an O dangling bond (backed by one Si) with added F near the interface of SiO2 on Si(001) (model 2), 3.8 Å into the amorphous SiO2 from interface 2 / TASK (remark: one site in one model; one charge is only metastable; a lower structure may be missing; the passivant doesn't stay bonded at the defect; the defect moves or rebonds away from this site; a nearby site is lower; a lower state of another sort isn't counted; its depth differs with its charge; the same calculation in HSE06 missed its lab check) / transition level above valence band of Si (0/-1): -2.04 eV